Calculated properties

According to r2SCAN on HSE06 geometries, the (Ga_{Al} + C_{N}) complex in AlN (charge 0, spin 1/2, about C1 symmetry, nucleus: Al with 3 N at 1.87 to 1.92 Å and 1 C at 1.95 Å, 1.95 Å from the atom with the most spin) (remark: the isotropic part lacks core polarization) has an isotropic ²⁷Al hyperfine coupling a of -4.24 MHz and an axial ²⁷Al hyperfine coupling b (A∥ = a + 2b) of 6.54 MHz.